DFT results

Formula	Space group	Method	Result	experimental value
LiFePO4	Pnma	r2SCAN	theoretical density 3.64 g/cm3; E_compound − E_competing phases 3 meV/atom; cohesive energy 5.22 eV atom⁻¹	density 3.6 g/cm³ (olivine, theoretical density)
Pb2Bi	Immm	r2SCAN	theoretical density 10.96 g/cm3; E_compound − E_competing phases 65 meV/atom; cohesive energy 2.57 eV atom⁻¹; D(EF) 0.56 per eV per atom	-